formula & space group & case & theory & result \\
\hline
cesium magnesium lead arsenide (CsMg$_2$Pb$_2$As$_3$) & Pmmm & - & GGA-PBEsol & D(E) averaged from about 0.2 eV below to about 0.2 eV above E$_F$ 0.154 states/eV per atom \\
Ti2SiPTe2 & P-4m2 & - & HSE06+D3(BJ) & D(E) averaged from about 0.2 eV below to about 0.2 eV above E$_F$ 0.243 states/eV per atom; Hill-averaged shear modulus G$_H$ 58.54 GPa; polycrystalline Young's modulus (Hill) 140.4 GPa; second-order elastic constant C$_{11}$ 219.5 GPa; second-order elastic constant C$_{12}$ 55.14 GPa; second-order elastic constant C$_{13}$ 40.69 GPa \\
SiSn & P$\bar{4}$m2 & - & GGA-PBEsol & D(E) averaged from about 0.2 eV below to about 0.2 eV above E$_F$ 0.071 states/eV per atom; Hill-averaged shear modulus G$_H$ 34.33 GPa; polycrystalline Young's modulus (Hill) 86.81 GPa; second-order elastic constant C$_{11}$ 109.2 GPa; second-order elastic constant C$_{12}$ 31.11 GPa; second-order elastic constant C$_{13}$ 43.71 GPa \\
intermetallic TaTiVMo$_5$ & I4mm & - & r2SCAN+SOC & D(E) averaged from about 0.2 eV below to about 0.2 eV above E$_F$ 0.685 states/eV per atom \\
hafnium nickel silicide (Hf$_2$Ni$_3$Si$_4$) & P$\bar{3}$m1 & - & M06-SX & D(E) averaged from about 0.2 eV below to about 0.2 eV above E$_F$ 0.226 states/eV per atom \\
uranium nickel phosphide (UNi$_2$P$_2$) & I4/mmm & +2.25% [110] uniaxial strain, lateral dimensions fixed & r²SCAN & D(E) averaged from about 0.2 eV below to about 0.2 eV above E$_F$ 0.673 states/eV per atom; spin polarisation in the vicinity of the Fermi level 38.69 %; maximum spin magnetic moment on a single atom 2.214 μ_B \\
La2PdAs2 & P63/mmc & +3% biaxial strain in the (0001) plane, other dimensions held & optB88-vdW & D(E) averaged from about 0.2 eV below to about 0.2 eV above E$_F$ 0.150 states/eV per atom \\
MgY2 & I4/mmm & +0.75% biaxial strain in the (100) plane & HSE & D(E) averaged from about 0.2 eV below to about 0.2 eV above E$_F$ 0.808 states/eV per atom; mean Fermi velocity ⟨v$_F$⟩ 2.931 10⁵ m/s; ΔE vs. the undeformed cell 0.778 meV per atom; mean biaxial stress (tension positive) 0.541 GPa \\